| Crystal | Space group | Case | Method | Remark | Result |
|---|---|---|---|---|---|
| Ni4ZrP2 | P42/mnm | Hf on the Zr site, 1 in 4 | r2SCAN+SOC | doubtful: the average over energy may be far from the value at the Fermi level itself, and can even change the other way | density of states within about 0.4 eV of the Fermi level 0.671 states/eV per atom |
| VSiSb | P4/nmm | - | HSE06 | - | density of states within about 0.4 eV of the Fermi level 0.151 states/eV per atom |
| cadmium silicon diarsenide (CdSiAs2) | P-4m2 | neutral As vacancy, 32-atom cell, from the pure elements | vdW-DF3-opt1 | doubtful: it includes the strain energy of another functional's geometry | formation energy 0.71 eV |
| ZnMgSr2 | P4/mmm | - | r2SCAN | - | lattice constant a 3.938 Å; lattice constant c 8.496 Å |